Simulation summary

r2SCAN on HSE06 geometries gives Ru at an interstitial site in diamond cubic Si (#227) (charge -1, spin 1/2, about D2d symmetry, nucleus: Si with 4 Si at 2.35 to 2.36 Å, 4.48 Å from the atom with the most spin, mean of 4 alike) (remark: the isotropic part lacks core polarization) an isotropic ²⁹Si hyperfine coupling a of 2.90 MHz and an axial ²⁹Si hyperfine coupling b (A∥ = a + 2b) of -0.40 MHz.
HSE06 gives a defect pair of a substitutional F impurity at the C site and F at an interstitial site in 4H-SiC (4H polytype, charge +1, spin 1/2, on the quasi-cubic site of C, about C1 symmetry, nucleus: Si with 1 F at 1.80 Å and 3 C at 1.83 to 1.85 Å, 3.63 Å from the atom with the most spin) (remark: probably depends on the cell's size; the isotropic part lacks core polarization) an isotropic ²⁹Si hyperfine coupling a of -36.1 MHz and an axial ²⁹Si hyperfine coupling b (A∥ = a + 2b) of -17.8 MHz.